## Si2 W1 (I4/mmm), randomly distributed W vacancies, 5.8 per 100 lattice sites, or 17% of the W sites
DFT-PBEsol results
typical distance from W to the nearest W: 3.15 Å
typical distance from W to the nearest Si: 2.57 Å
typical distance from Si to the nearest Si: 2.55 Å

## N1 Ta2 (P3̄m1), randomly distributed W_Ta substitutional defects, 3.0 per 100 lattice sites, or 5% of the Ta sites
DFT-PBEsol results
typical distance from W to the nearest W: 3.47 Å
typical distance from W to the nearest N: 2.15 Å
typical distance from W to the nearest Ta: 2.93 Å
typical distance from N to the nearest N: 3.05 Å
typical distance from N to the nearest Ta: 2.15 Å
typical distance from Ta to the nearest Ta: 2.94 Å